orthorhombic NbIr in Pmma, Nb-site vanadium (site 2 of 2), 1 in every 12 substituted; PBEsol; density of states N(E) averaged over approximately EF ± 0.4 eV 0.866 states/eV per atom
B2 TiRu in Pm3̄m, Ru-site Nb, 6.25% Nb doping; HSE06; density of states N(E) averaged over approximately EF ± 0.4 eV 0.318 states/eV per atom
tetragonal PtAgCu₆ in P4/mmm; PBEsol; density of states N(E) averaged over approximately EF ± 0.4 eV 0.290 states/eV per atom
monoclinic CoFCl in P2₁/m, two-dimensional crystal, 1L; rVV10; cleavage energy Ecl 0.24 J/m²
CoPt₂Ni₂Si₄, film, in (112̄0) orientation,, ~8 Å thick, outermost Co replaced by Ir; PBEsol; vacuum work function 5.07 eV
rhombohedral Sc₂SiTe in R3̄m, (101̄0) slab, 6.8 Å thin film; PET-MAD-S 1.6 (machine-learned potential); surface energy σ 1.01 J/m²
Ba4SrCaO6 in C2/m; TPSS (remark: doubtful: it includes the strain energy of another functional's geometry); mixing energy relative to Ba₂SrO₃ and Ba₂CaO₃ in the Immm structure 2.570 meV per atom
tetragonal FeAlGe in P4₂/mmc, Fe-site Cu, 1 in every 8 substituted; r2SCAN; density of states N(E) averaged over approximately EF ± 0.4 eV 0.525 states/eV per atom